First-principles data

With DFT-r2SCAN, we obtain for tetragonal Zr-Zn-Al compound ZrZnAl2 (P4/mmm) a mass density of 5.23 g/cc, an E_coh of 4.10 eV atom⁻¹ and a density of states at the Fermi energy of 0.234 per eV per atom.
Calculations on Ba3Lu4O9 (R32) with DFT-r2SCAN yield a bulk modulus B_0 of 118 GPa.
Calculations on monoclinic SrCaBN2Cl (P21/m) with DFT-r2SCAN yield a mass density of 2.93 g/cc, an energy above the convex hull of competing phases of 14 meV/atom and an E_coh of 5.22 eV atom⁻¹.
Experiment gives BePo (F-43m) a density of 7.3 g/cm³ (sphalerite). With r2SCAN+rVV10, we obtain for zinc-blende BePo a mass density of 7.24 g/cc, an energy above the convex hull of competing phases of -105 meV/atom and an E_coh of 3.28 eV atom⁻¹.
With DFT-PBEsol, we obtain for the (110) surface of NbS2 (I4/m) a surface energy of 0.37 J/m^2.
With the study of doping limits (r2SCAN+rVV10, against HSE06's band edges), we obtain for rhombohedral magnesium gallium telluride (MgGa2Te4) (R-3m) a p-type doping limit relative to the valence band maximum of -0.11 eV and an E_C − E_F at the n-type doping limit of 0.10 eV.
Calculations on half-Heusler ZrPdBi with DFT-r2SCAN yield a shear modulus G of 23 GPa and a modulus of elasticity in tension of 63 GPa.
With DFT-r2SCAN, we obtain for Cs2Mg2RhSb3O12 (P-4) a net spin moment of 0.00 μB/atom.